Computed values

HSE06 run on monoclinic ZrO2 [P21/c], Cl on O's site next to Y on Zr's site, charge +1, spin 1/2, on the O site with 3 Zr at a mean 2.09 Å, about C1 symmetry, nucleus: Zr with 6 O at 2.04 to 2.23 Å and 1 Cl at 2.57 Å, 4.92 Å from the atom with the most spin (remark: this charge is never the stable one; the isotropic part is numerically unsure by about 3 MHz; the isotropic part lacks core polarization) finished: isotropic ⁹¹Zr hyperfine coupling a = -9.81 MHz
DD-PBE0 on HSE06 geometries run on HfZrO4 [Pc], W on Hf's site next to interstitial O, polar orthorhombic phase, Hf and Zr in alternate (001) planes, charge -1, spin 1/2, about C1 symmetry, nucleus: Zr with 7 O at 2.05 to 2.28 Å, 3.48 Å from the atom with the most spin (remark: hardly checked against measurements for such a metal; the isotropic part is numerically unsure by about 3 MHz; the isotropic part lacks core polarization) finished: isotropic ⁹¹Zr hyperfine coupling a = -13.2 MHz
HSE06 run on monoclinic hafnium oxide [P2₁/c], tungsten incorporated on the hafnium sublattice paired with zirconium incorporated on the hafnium sublattice, charge +1, spin 1/2, about C1 symmetry, nucleus: Zr with 7 O at 2.04 to 2.29 Å, part of the defect, 3.45 Å from the atom with the most spin (remark: hardly checked against measurements for such a metal; the isotropic part is numerically unsure by about 3 MHz; the isotropic part lacks core polarization) finished: isotropic ⁹¹Zr hyperfine coupling a = -1.57 MHz